First-principles data

HSE06 run on hexagonal La₂O₃ (space group P3̄m1), N_O–Sr_La complex (remark: N_O–Sr_La(+6) may not be converged) finished: total magnetization for charge state q = +6 = 0 μB
HSE06 run on monoclinic HfO₂ (space group P2₁/c), Ca_Hf–Fᵢ complex (remark: Ca_Hf–F_i can rearrange into a lower defect) finished: total magnetization for charge state q = -3 = 0 μB